Computed values

At the DFT (r2SCAN) level, α-Ga2O3 (R-3c) doped with Nb on 3.12% of the Ga sites (1.3×10²¹ cm⁻³) (without spin-orbit coupling, periodic arrangement of neutral dopant atoms, undoped bulk r2SCAN cell dimensions) (remark: not checked against measurements; dopant states pin the Fermi level, so the carrier count is an estimate) shows an atom-projected weight of Nb at the conduction band edge EC of 0.4 % and a CBM spin splitting (minority − majority) of 0.018 eV.